hybrid DFT (HSE06) predicts that a Ge vacancy near the interface of SiO2 on Si0.5Ge0.5(001) strained to Si (3.3 Å into the Si0.5Ge0.5 from interface 2, at a site bonded to 2 Ge + 2 Si) (remark: one site in one model; one charge is only metastable; not converged with the cell's size; this method missed its lab check) has a vertical level above valence band of Si0.5Ge0.5 (charge +1 to 0) of -0.03 eV, a relaxation energy after the vertical transition (charge +1 to 0) of 0.11 eV and a mass-weighted displacement ΔQ between the charge states (+1/0) of 10.5 amu^½ Å.